Calculated properties

cubic Mo (molybdenum) [Im-3m], substitutional Al-P pair (both on Mo sites), 108-site supercell, r = 5.22 Å, lattice-site spacing 5.23 Å, no neighbours of the host in common
functional: r2SCAN
nearest P–Mo separation: 2.71 Å
P off-site displacement: 0.02 Å